{"compound": "Ge dangling bond with three Ge back-bonds in the near-interface region of Ge(001) covered by GeO₂", "system": "0.9 Å into the Ge from interface 1, total charge 0, reaction: Ge-H + NH3 → Ge-NH2 + H2", "method": "DFT-r2SCAN", "remark": "one path at one site in one model; a route with other bond changes is lower; an end point may not be fully relaxed; not checked against measurements", "saddle-point energy measured from the neutral passivated site and a gas-phase NH₃ molecule at infinite separation [eV]": 2.24}
{"compound": "a Ga dangling bond (backed by three N) near the interface of SiO2 on the polar faces of GaN", "system": "0.7 Å into the GaN from interface 1, the Ga face, (0001), of GaN against SiO2, total charge 0, reaction: among the atoms of Ga-H + NH3, a step that breaks Ga-H and N-H and forms Ga-N and H-H", "method": "DFT-r2SCAN", "remark": "one path at one site in one model; a more direct path may be much lower; not checked against measurements", "saddle-point energy measured from the neutral passivated site and a gas-phase NH₃ molecule at infinite separation [eV]": 0.00}